Simulation summary

[LAK on r2SCAN geometries] a-InGaZnO₄ obtained at a quenching rate of 270 K ps⁻¹, Zn atom (neighbours O at 1.88, 1.96, 2.00 and 2.00 Å; nearest metal In at 3.07 Å; 2.68 Å from the defect) at interstitial H (charge 0; as H on metal; nearest metals Zn at 1.8 Å, Ga at 2.0 Å, Zn at 2.7 Å, In at 3.1 Å and Ga at 3.1 Å) (remark: a learned potential made the glass; the structure isn't a minimum in HSE06; the isotropic part lacks core polarization; this form is never the stable one in HSE06): isotropic ⁶⁷Zn hyperfine coupling = -8.6 MHz, principal ⁶⁷Zn hyperfine value (smallest in size) = -8.4 MHz, principal ⁶⁷Zn hyperfine value (middle in size) = -8.5 MHz, principal ⁶⁷Zn hyperfine value (largest in size) = -8.9 MHz